LAK on r²SCAN geometries gives a Ga atom (bonded to 4 O; 2.96 Å from the defect) at interstitial H (charge -1; as H on metal; nearest metals Zn at 1.5 Å, Ga at 2.5 Å, Ga at 2.7 Å, In at 2.9 Å and Ga at 3.0 Å) in amorphous InGaZnO4 generated with a cooling rate of 3 K/ps (remark: such values missed their lab check; a learned potential made the glass; usually not the lowest form at this charge; includes a lasting rearrangement of the glass) a ⁷¹Ga QCC (C_Q) of -13.0 MHz.